Q: What does PBEsol give for Sc₅CoSe₅ (space group C2/m)?
A: The crystal density is 4.94 g/cm^3, the energy relative to competing phases is 192 meV atom⁻¹ and the Fermi-level density of states is 0.82 per eV per atom.